First-principles data

A neutral Pd vacancy (8-fold site) in LaPd4Zn in Cmmm (36-atom cell) was studied in HSE06, where its density of states N(E) averaged over approximately EF ± 0.4 eV equals 0.274 states/eV per atom.
Within PBEsol, a neutral vacancy on the Ag sublattice in a sheet of AgBrCl (36-atom simulation cell, with respect to the elemental phases) is found to have a formation energy E_f of 1.36 eV.
Hf4SiP(101) surface in P4/mcc, tetragonal (8.1 Å thick layer) was studied in HSE06 (remark: doubtful: it includes the strain energy of another functional's geometry), where its surface energy equals 2.24 J m-2.
Within PBEsol, BaSrCdAs2(100) surface in Cmc2_1, orthorhombic (4.5 Å thick layer) is found to have an electron affinity of 1.72 eV.